Computed values

## monoclinic HfO<sub>2</sub>, complex formed by a Sc-for-Hf substitution and an O vacancy (Sc<sub>Hf</sub>–V<sub>O</sub>), O site surrounded by 3 Hf atoms averaging 2.08 Å away, m<sub>tot</sub>(q = +1) = 0 μB, m<sub>tot</sub>(q = 0) = 1 μB, q = 0 not in its ground-state configuration
DD-r2SCAN + one-dimensional multiphonon theory with HSE06 coupling results
remark: such values missed their lab check badly, and real capture can be far faster
direct nonradiative multiphonon electron capture cross section at room temperature, initial charge state +1: 1.4e-15 cm²

## 2H-AlN, Tc-for-Al substitution (Tc<sub>Al</sub>), M<sub>tot</sub> = 5 μ_B at q = -1, M<sub>tot</sub> = 4 μ_B at q = -2
HISS + one-dimensional multiphonon theory with HSE06 coupling results
remark: such values missed their lab check badly, and real capture can be far faster
direct nonradiative multiphonon electron capture cross section at room temperature, initial charge state -1: 3.7e-17 cm²

## HfZrO<sub>4</sub> (space group #7), N interstitial (N<sub>i</sub>), M<sub>tot</sub> = 1 μ_B at q = -2, M<sub>tot</sub> = 0 μ_B at q = -3
DD-r2SCAN + one-dimensional multiphonon theory with HSE06 coupling results
remark: one charge is never the lowest (negative U); the same atoms are lower as another defect; the host also self-traps holes; from an extrapolated curve; other routes probably dominate; such values missed their lab check badly, and real capture can be far faster
hole capture cross section by direct multiphonon emission at room temperature for the defect in charge state -3: 3.5e-22 cm²